First-principles data

We ran r2SCAN on SnHg2Cd2S5 (Imm2) and found that its mean atomic volume is 27.2 Å3/atom.

When Rb2K2BeAs2 (R-3m) is calculated with LDA, the mean atomic volume is 33.6 Å3/atom.